{"formula": "GaInSe2", "case": "2D sheet, 2L, θ = 180°, Se atop Se", "xc": "PBE+D3(BJ)", "remark": "doubtful", "ionization energy [eV]": 5.49}
{"formula": "Bi2S3", "case": "sheet, two layers, turned 180°, S over S", "xc": "HSE06@PBE", "ionization energy [eV]": 6.64}
{"formula": "HfS2", "case": "2D sheet", "xc": "HSE06@PBE", "ionization energy [eV]": 6.89}
{"formula": "Ga2SSe", "case": "2D sheet, bilayer, parallel stacking, S over Ga", "xc": "r2SCAN+D3(BJ)", "remark": "doubtful", "ionization energy [eV]": 5.75}
{"formula": "Al2SSe", "case": "2D sheet, untwisted bilayer, Se facing a hollow of the other layer", "xc": "PBE+D3(BJ)", "remark": "doubtful", "ionization energy [eV]": 5.87}
{"formula": "Bi2Te3", "case": "2D sheet, 2L, θ = 180°, Te atop Te", "xc": "RPBE+D3", "ionization energy [eV]": 5.03}
{"formula": "GaSe", "case": "sheet, two layers, turned 180°, Se over Se", "xc": "r2SCAN", "ionization energy [eV]": 5.87}
{"formula": "SbNbC2", "case": "sheet, two layers, turned 180°, Sb over C", "xc": "HSE03", "remark": "doubtful", "ionization energy [eV]": 6.00}
{"formula": "InSbSeTe2", "case": "sheet", "xc": "PBE+D3(BJ)", "remark": "doubtful", "ionization energy [eV]": 5.33}
{"formula": "Cl2Mg", "case": "2D sheet, 2L, θ = 180°, Cl atop Cl", "xc": "PBE+D4", "ionization energy [eV]": 8.22}
{"formula": "Bi2Te2S", "case": "sheet", "xc": "r2SCAN+D3(BJ)", "ionization energy [eV]": 5.65}
{"formula": "InS", "case": "2D sheet, bilayer, parallel stacking, S over In", "xc": "PBE+D3(BJ)", "ionization energy [eV]": 6.10}
{"formula": "In2SSe", "case": "2D sheet, bilayer, parallel stacking, Se over S", "xc": "LDA", "remark": "doubtful", "ionization energy [eV]": 6.33}
{"formula": "Bi2SSe2", "case": "2D sheet, two monolayers in the same orientation, selenium above selenium", "xc": "HSE06+D3(BJ)", "ionization energy [eV]": 6.10}
{"formula": "BiSbSeTe2", "case": "2D sheet", "xc": "r2SCAN+rVV10", "remark": "doubtful", "ionization energy [eV]": 5.33}
{"formula": "PtSSe", "case": "2D sheet", "xc": "PBE+D3(BJ)", "remark": "doubtful", "ionization energy [eV]": 6.32}
{"formula": "AsBrZn2", "case": "2D sheet, 2L, θ = 180°, Br atop Br", "xc": "r2SCAN+rVV10", "remark": "doubtful", "ionization energy [eV]": 4.39}
{"formula": "MoTe2", "case": "sheet, two layers, turned 180°, Te over Te", "xc": "HSE06@PBE", "remark": "doubtful: the step to a band edge, which was taken from another method's bands, may not hold here", "ionization energy [eV]": 4.95}
{"formula": "BiSbSe2Te", "case": "2D sheet, 180°-twisted bilayer, Se-on-Te stacking", "xc": "PBE+D3(BJ)", "ionization energy [eV]": 5.29}
{"formula": "MoSe2", "case": "sheet", "xc": "PBE+D3(BJ)", "ionization energy [eV]": 5.28}
{"formula": "Sb2SeTe2", "case": "2D sheet", "xc": "PBEsol+D3(BJ)", "remark": "doubtful", "ionization energy [eV]": 5.33}
{"formula": "AsBrZr", "case": "2D sheet, bilayer, parallel stacking, As over Br", "xc": "HSE06@PBE", "remark": "doubtful", "ionization energy [eV]": 5.00}
{"formula": "CaCl2", "case": "2D sheet, 2L, θ = 180°, Cl atop Cl", "xc": "r2SCAN+D3(BJ)", "ionization energy [eV]": 8.47}
{"formula": "WSe2", "case": "sheet", "xc": "rev-vdW-DF2", "ionization energy [eV]": 5.32}
{"formula": "SeTe2Y2", "case": "2D sheet, 180°-twisted bilayer, Te-on-Y stacking", "xc": "LDA", "remark": "doubtful", "ionization energy [eV]": 5.89}
{"formula": "S2W", "case": "2D sheet, 180°-twisted bilayer, S-on-W stacking", "xc": "LDA", "ionization energy [eV]": 5.51}
{"formula": "BiSbTe3", "case": "sheet", "xc": "PBEsol+D3(BJ)", "ionization energy [eV]": 5.09}
{"formula": "InSe", "case": "2D sheet, untwisted bilayer, Se facing a hollow of the other layer", "xc": "PBE+D3", "ionization energy [eV]": 5.63}
{"formula": "WSSe", "case": "sheet, two layers, parallel, S over Se", "xc": "PBE+D3(BJ)", "remark": "doubtful", "ionization energy [eV]": 4.36}
{"formula": "S2Sn", "case": "2D sheet, two monolayers in the same orientation, sulfur above sulfur", "xc": "rVV10", "ionization energy [eV]": 6.84}
{"formula": "S2Zr", "case": "2D sheet, bilayer, one layer rotated by 180°, S over deeper-lying S", "xc": "PBE", "remark": "doubtful", "ionization energy [eV]": 6.32}
{"formula": "GaInTe2", "case": "2D sheet, two monolayers stacked with a 180° twist, tellurium over hollow sites", "xc": "PBE+D4", "remark": "doubtful", "ionization energy [eV]": 4.79}